Computed values

Task: estimate the PBEsol on HSE06 bands + spin-orbit coupling result for AlSiS (R-3m) (-0.75% biaxial strain in the (0001) plane).
Answer: electron mobility at 300 K (in the strained plane, on average) 71.65 cm²/(V s), hole mobility at 300 K (mean over directions) 103.9 cm²/(V s) and hole mobility at 300 K (in the strained plane, on average) 155.8 cm²/(V s)